Q: What does r²SCAN with HSE06 band edges give for the Li_i defect in Si2ON2 [Cmc21] (in the growth that favours it most, with chemical potentials relative to the elements of -1.27 eV for Li) (remark: a lower state may be missing; not checked against measurements)?
A: The formation energy with Fermi level at valence band top (charge +1) is -2.80 eV and the formation energy with Fermi level in mid gap is 0.51 eV.

Task: estimate the r²SCAN with HSE06 band edges result for the B_i defect in hexagonal GaN (in the growth that favours it most, with chemical potentials relative to the elements of -1.45 eV for B) (remark: a lower state may be missing; not checked against measurements).
Answer: formation energy with Fermi level at valence band top (charge +1) 3.61 eV, formation energy with Fermi level at valence band top (charge 0) 6.48 eV and formation energy with Fermi level at valence band top (charge -1) 9.60 eV